EuNi2 in Fd-3m | r2SCAN | interband ε2 (0.5 eV): 33 | interband ε2 (0.75 eV): 34 | interband ε2 (1 eV): 44 | interband ε2 (1.25 eV): 41 | interband ε2 (1.5 eV): 26 | interband ε2 (2 eV): 22